Calculations on PbHfTa2Se8 [Cm] with r2SCAN meta-GGA yield a conduction-band effective mass of 0.38 m₀.

With mBJ, we obtain for BiAlO₃ [R3m] ((0001)-plane biaxial strain: +3%) a conduction-band effective mass of 0.40 m₀.

Calculations on SbTaBr₈ [P2/m] with DFT-LDA yield a conduction-band effective mass of 0.48 m₀.

Calculations on GeSiN₂O [P2₁] ((001)-plane biaxial strain: +2.4%) with GLLB-SC yield a conduction-band effective mass of 0.43 m₀.